Task: estimate the PBEsol + transition-state theory with r2SCAN vibrations result for a V_Zr center in Si2Zr (No. 63) (remark: the same calculation in r2SCAN missed its lab check on diffusion in compounds; a lower path may exist).
Answer: log10 of the defect diffusion coefficient along the a axis in cm²/s at 300 °C -44.3